Computed values

amorphous Si3N4 with 4.3 NH2 and 4.3 NH per nm², reaction N-H* + Ru(EtCp)(dmpd) → N-Ru(EtCp)* + Hdmpd (Ru(EtCp)(dmpd) = (2,4-dimethylpentadienyl)(ethylcyclopentadienyl)ruthenium) at a full inhibitor layer of butanal (bound by butanal → C4H8O*; 0.9 per nm²), 1.16 nm² cell, gas at 10 Pa
functional: transition-state theory on r2SCAN+rVV10
remark: not checked against measurements; its edge-sharing tetrahedra may be unusually reactive; one patch of a glass that a learned potential made; the slab has a lower form; with estimated vibrations
k_B T² d ln k_des/dT for the gaseous product at 250 °C: 0.80 eV
lg(A/s⁻¹), desorption of the gaseous product, T = 250 °C: 20.1
log10[k_des(product) (s⁻¹)] at 250 °C: 12.4

methylated amorphous SiO2 (a model of SiOCH), with 2.8 Si-CH3 and 1.4 OH per nm², reaction Ru(chd)(CO)3 → Ru(chd)(CO)2* + CO (Ru(chd)(CO)3 = tricarbonyl(1,3-cyclohexadiene)ruthenium), 1.45 nm² cell, gas at 10 Pa
functional: transition-state theory on optB88-vdW//r2SCAN+rVV10
remark: not checked against measurements; one patch of a glass that a learned potential made; the slab may have a lower form; with estimated vibrations
k_B T² d ln k_des/dT for the gaseous product at 250 °C: 0.37 eV
log10[k_des(product) (s⁻¹)] at 250 °C: 11.1

non-crystalline HfO2 with 6.7 surface OH groups per square nanometer, reaction [C4H10O3P]H* + HfI4 → [C4H10O3P]HfI3* + HI at a full inhibitor layer of butylphosphonic acid (bound by BuPO3H2 + OH* → PC4H10O3* + H2O; 3.3 per nm²), 1.19 nm² cell, gas at 10 Pa
functional: transition-state theory on HSE06-D3(BJ)//r2SCAN+rVV10
remark: not checked against measurements; one patch of a glass that a learned potential made; with estimated vibrations
k_B T² d ln k_des/dT for the gaseous product at 250 °C: 0.58 eV
log10[k_des(product) (s⁻¹)] at 250 °C: 9.9